First-principles data

r2SCAN with HSE06 band edges predicts that a gallium-site vacancy (v_Ga) in orthorhombic GaVO₄ [Cmcm, orthorhombic] (remark: further charges may be stable) has a transition level ε(+/2+) measured from the VBM of 0.64 eV, a transition level ε(+/2+) measured down from the CBM of 4.12 eV, a transition level ε(0/+) measured from the VBM of 0.96 eV, a transition level ε(0/+) measured down from the CBM of 3.80 eV, a transition level ε(-/0) measured from the VBM of 1.37 eV and a transition level ε(-/0) measured down from the CBM of 3.40 eV.
r2SCAN gives a self-trapped electron in MgZnO2 [P3m1] (remark: no self-trapped carrier was found) a trapping energy of 0.00 eV.